{"compound": "AlGaTe₂", "space_group": "P6̄m2, No. 187", "method": "r2SCAN and r2SCAN+rVV10", "highest linear electro-optical (Pockels) coefficient [pm/V]": 2.14, "maximum n³r [pm/V]": 53.1, "highest n³r normalized by the relative permittivity in the field direction [pm/V]": 4.97}